Calculated properties

## NaTl₂SbBr₆ (#14)
r2SCAN+rVV10 results
electric field gradient (EFG) V_zz at antimony nuclei: -0.94 ×10²¹ V/m²
antimony electric field gradient (EFG) asymmetry parameter: 0.37
magnitude of the Sb quadrupole coupling constant: 12.3 MHz
highest Sb NQR frequency: 3.59 MHz

## LaRhAuGe₂ (#129)
r2SCAN results
electric field gradient (EFG) V_zz at lanthanum nuclei: 2.72 ×10²¹ V/m²
lanthanum electric field gradient (EFG) asymmetry parameter: 0.00
magnitude of the La quadrupole coupling constant: 13.5 MHz
highest La NQR frequency: 2.90 MHz

## In₁₅SnO₂₄ (#5)
r2SCAN results
electric field gradient (EFG) V_zz at tin nuclei: -4.92 ×10²¹ V/m²
tin electric field gradient (EFG) asymmetry parameter: 0.81

## MnFeAl (#107)
r2SCAN results
electric field gradient (EFG) V_zz at manganese nuclei: -0.73 ×10²¹ V/m²
manganese electric field gradient (EFG) asymmetry parameter: 0.00
magnitude of the Mn quadrupole coupling constant: 5.84 MHz
highest Mn NQR frequency: 1.75 MHz
electric field gradient (EFG) V_zz at iron nuclei: 2.18 ×10²¹ V/m²
iron electric field gradient (EFG) asymmetry parameter: 0.00

## K₂TlLaBr₆ (#146)
r2SCAN+rVV10 results
electric field gradient (EFG) V_zz at thallium nuclei: 4.06 ×10²¹ V/m²
thallium electric field gradient (EFG) asymmetry parameter: 0.00
electric field gradient (EFG) V_zz at lanthanum nuclei: 0.74 ×10²¹ V/m²
lanthanum electric field gradient (EFG) asymmetry parameter: 0.00
magnitude of the La quadrupole coupling constant: 3.68 MHz
highest La NQR frequency: 0.788 MHz

## YTa₃C₄ (#65)
r2SCAN results
electric field gradient (EFG) V_zz at yttrium nuclei: 1.37 ×10²¹ V/m²
yttrium electric field gradient (EFG) asymmetry parameter: 0.44

## C₁₆H₁₄N₄O₃S (#2)
r2SCAN+rVV10 results
electric field gradient (EFG) V_zz at sulfur nuclei: -23.9 ×10²¹ V/m²
sulfur electric field gradient (EFG) asymmetry parameter: 0.74
magnitude of the S quadrupole coupling constant: 40.2 MHz
highest S NQR frequency: 21.8 MHz

## TiNiPd₂ (#123)
r2SCAN results
electric field gradient (EFG) V_zz at titanium nuclei: -0.14 ×10²¹ V/m²
titanium electric field gradient (EFG) asymmetry parameter: 0.00
magnitude of the Ti quadrupole coupling constant: 0.816 MHz
highest Ti NQR frequency: 0.175 MHz
electric field gradient (EFG) V_zz at nickel nuclei: -4.21 ×10²¹ V/m²
nickel electric field gradient (EFG) asymmetry parameter: 0.00

## LaNi₄Rh (#65)
r2SCAN results
electric field gradient (EFG) V_zz at lanthanum nuclei: 6.95 ×10²¹ V/m²
lanthanum electric field gradient (EFG) asymmetry parameter: 0.63
magnitude of the La quadrupole coupling constant: 34.6 MHz
highest La NQR frequency: 7.11 MHz
electric field gradient (EFG) V_zz at rhodium nuclei: -8.53 ×10²¹ V/m²
rhodium electric field gradient (EFG) asymmetry parameter: 0.61

## RbCuSe₄ (#19)
r2SCAN+rVV10 results
electric field gradient (EFG) V_zz at rubidium nuclei: -2.40 ×10²¹ V/m²
rubidium electric field gradient (EFG) asymmetry parameter: 0.45
magnitude of the Rb quadrupole coupling constant: 7.76 MHz
highest Rb NQR frequency: 4.01 MHz
electric field gradient (EFG) V_zz at copper nuclei: -2.41 ×10²¹ V/m²
copper electric field gradient (EFG) asymmetry parameter: 0.48

## Ta3CrB8 (P6/mmm)
r2SCAN results
electric field gradient (EFG) V_zz at chromium nuclei: 3.11 ×10²¹ V/m²
chromium electric field gradient (EFG) asymmetry parameter: 0.00
magnitude of the Cr quadrupole coupling constant: 11.3 MHz
highest Cr NQR frequency: 5.65 MHz

## C2H5O3Re (P21/c)
r2SCAN+rVV10 results
electric field gradient (EFG) V_zz at rhenium nuclei: 16.8 ×10²¹ V/m²
rhenium electric field gradient (EFG) asymmetry parameter: 0.29
magnitude of the Re quadrupole coupling constant: 789 MHz
highest Re NQR frequency: 233 MHz

## Zr3Au2Al (Fd-3m)
r2SCAN results
electric field gradient (EFG) V_zz at zirconium nuclei: -8.96 ×10²¹ V/m²
zirconium electric field gradient (EFG) asymmetry parameter: 0.54
magnitude of the Zr quadrupole coupling constant: 38.1 MHz
highest Zr NQR frequency: 10.9 MHz
electric field gradient (EFG) V_zz at aluminum nuclei: 0.60 ×10²¹ V/m²
aluminum electric field gradient (EFG) asymmetry parameter: 0.00

## Zr4AgSi4 (C2/m)
r2SCAN results
electric field gradient (EFG) V_zz at silver nuclei: -4.02 ×10²¹ V/m²
silver electric field gradient (EFG) asymmetry parameter: 0.03

## Fe10OF19 (P1)
r2SCAN+U results
electric field gradient (EFG) V_zz at oxygen nuclei: -3.62 ×10²¹ V/m²
oxygen electric field gradient (EFG) asymmetry parameter: 0.17
magnitude of the O quadrupole coupling constant: 2.24 MHz
highest O NQR frequency: 0.668 MHz

## BaBi (#12)
r2SCAN+rVV10 results
electric field gradient (EFG) V_zz at barium nuclei: 6.03 ×10²¹ V/m²
barium electric field gradient (EFG) asymmetry parameter: 0.17
magnitude of the Ba quadrupole coupling constant: 34.4 MHz
highest Ba NQR frequency: 17.3 MHz
electric field gradient (EFG) V_zz at bismuth nuclei: 100 ×10²¹ V/m²
bismuth electric field gradient (EFG) asymmetry parameter: 0.04